First-principles data

We ran HSE06 ΔSCF on r2SCAN+rVV10 geometries on an F atom (bonded to C, and to Al of the surface) of intact adsorbed hexafluorobutadiene on clean AlN(10-10) surface (adsorbed at a surface density of 1.08 × 10¹⁴ per cm²) (remark: not checked against measurements; at best metastable, as a reacted form is lower) and found that its F 1s core-level binding energy shift ΔE_B referenced to F in the 1.35 Å F–C bond of the free C4F6 molecule is -0.84 eV.